Computed values

SnSi6Ge7 (C2) (+1% biaxial strain in the (100) plane) was studied in DFT-PBE (remark: doubtful: it includes the strain energy of another functional's geometry), where its energy difference ΔE with respect to the unstrained lattice equals -2.999 meV/atom.